Simulation summary

Cu$_5$Al in No. 156, Zn$_\text{Al}$ (site 1 of 2), 16.7% Zn-doped
functional: vdW-DF3-opt2
density of states within about 0.4 eV of the Fermi energy: 0.308 states/eV per atom